crystal  space group  functional  magnetic moment [μB per atom]
Lu3CuSiS7  P63  PBEsol  0.0
lithium chromate (Li2CrO4)  Pmn21, #31  PBE  0.0